First-principles data

Formula & Space group & System & Theory & Static dielectric constant κ \\
\hline
Na3OCl & Pm-3m & +2% biaxial strain in the (001) plane, other dimensions held & DFT (r2SCAN) & 20 \\
SrCeO3 & P3m1 & +1.6% biaxial strain in the (0001) plane & DFT (PBE) & 34 \\